NiMgGe [P4/nmm, no. 129] (constrained to the NiAlGe lattice) was studied in HSE, where its computed E_gap equals 0.00 eV.
Mg4Mn4Si3Ge [I4mm, no. 107] (+0.5% uniaxial strain parallel to [110]) was studied in HSE (remark: not the ground state), where its computed E_gap equals 0.00 eV.
Within mBJ, CdGaSbTe [R3m, no. 160] ((0001) plane strained biaxially by +2.25%, remaining dimensions unchanged) is found to have a computed E_gap of 0.44 eV.
Within r²SCAN, ScTaP [P4/nmm, no. 129] is found to have a computed E_gap of 0.00 eV.
LuInN2 [I41/amd] was studied in r²SCAN, where its computed E_gap equals 1.55 eV.
Within r2SCAN+D3(BJ), Al4N3P [P-43m, no. 215] is found to have a computed E_gap of 0.18 eV.
Sr4BaTe5 [I4/mmm, no. 139] was studied in optB88-vdW, where its computed E_gap equals 1.65 eV.
Ga5P2As2Sb [Imm2, no. 44] was studied in r2SCAN0+SOC, where its computed E_gap equals 2.06 eV.
Within r2SCAN+D3(BJ), Br (bromine) [P2_1/c, no. 14] is found to have a computed E_gap of 1.53 eV.
TaNi6Cd [P4/mmm] was studied in PBEsol+SOC, where its computed E_gap equals 0.00 eV.
InAl4P5 [I-4, no. 82] was studied in HSE, where its computed E_gap equals 2.35 eV.
ZrAuCu4 [F-43m] (+1.6% biaxial strain in the (111) plane) was studied in HISS, where its computed E_gap equals 0.00 eV.
Experimentally, SrS (Fm-3m) has a band gap of 4.3 eV (rock salt, indirect). Within r²SCAN, rock salt strontium sulfide [Fm-3m, no. 225] is found to have a computed E_gap of 2.90 eV.
PtAg5 [P-6m2, no. 187] was studied in HSE, where its computed E_gap equals 0.00 eV.
Cd6Zn2Se5Te3 [P3m1, no. 156] was studied in MGGAC, where its computed E_gap equals 1.23 eV.
La2Y2PSbBi2 [P2/m] was studied in MS-PBEl, where its computed E_gap equals 0.00 eV.
Y3CuSnS7 [P6_3, no. 173] was studied in r²SCAN, where its computed E_gap equals 1.84 eV.
RbMg4PAs2 [P4/mmm, no. 123] was studied in mBJ, where its computed E_gap equals 2.02 eV.
Ba2La4S5O3 [Cm, no. 8] was studied in PBEsol+D3, where its computed E_gap equals 2.20 eV.
As measured, InSe (R3m) has a band gap of 1.32 eV (rhombohedral, indirect). γ-indium monoselenide was studied in DD-r2SCANH, where its computed E_gap equals 1.43 eV.
Within HSE, Na2ScInI6 [R3, no. 146] is found to have a computed E_gap of 2.67 eV.
In the lab, Gd2O3 (bixbyite, Ia-3) shows a band gap of 5.3 eV. Gd2O3 (gadolinium oxide) [R-3c, no. 167] was studied in HSE, where its computed E_gap equals 5.36 eV.
Within HSE, CsRbK2Cd4As4 [C2/m, no. 12] (+1.2% uniaxial strain parallel to [001]) is found to have a computed E_gap of 0.46 eV.
Within LDA, MgCO3 (magnesium carbonate) [P321, no. 150] (+2% uniaxial strain parallel to [0001]) is found to have a computed E_gap of 4.64 eV.
LaCeIr2Ga6 [Amm2] (+2% biaxial strain in the (001) plane) was studied in GGA-PBEsol, where its computed E_gap equals 0.00 eV.
Within HSE, V3PtB4 [Pmmm, no. 47] is found to have a computed E_gap of 0.00 eV.
Within GGA-PBEsol, chalcopyrite BeSiP2 is found to have a computed E_gap of 1.02 eV.
Cd4HgS5 [R3m, no. 160] (under an applied pressure of 8 GPa) was studied in HSE, where its computed E_gap equals 1.73 eV.
CdZn5Te6 [Pmm2, no. 25] was studied in HSE, where its computed E_gap equals 2.06 eV.
Within GGA-PBEsol, TiNb2Rh3 [P4/mmm, no. 123] is found to have a computed E_gap of 0.00 eV.
Within GW (G0W0 from r2SCAN), K4IClBr2 [I-4] (+0.75% biaxial strain in the (001) plane) is found to have a computed E_gap of 6.81 eV.
Within SCAN+rVV10, TaMo3Se7Te [P3m1, no. 156] (under an applied pressure of 4.5 GPa) is found to have a computed E_gap of 0.00 eV.